Calculations on a Si atom (in a molecule with no bond to the surface; bonded to 3 O and C) of intact adsorbed SiPh(OMe)3 on α-cristobalite SiO2(101) surface with 4.9 single silanol groups per nm² (at a coverage of 0.61/nm²) with HSE06 ΔSCF on r²SCAN+rVV10 geometries (remark: not checked against measurements) yield a core-level Si 2p3/2 binding-energy shift (relative to Si bonded to 3 O and C in gaseous SiPh(OMe)3) of 0.92 eV.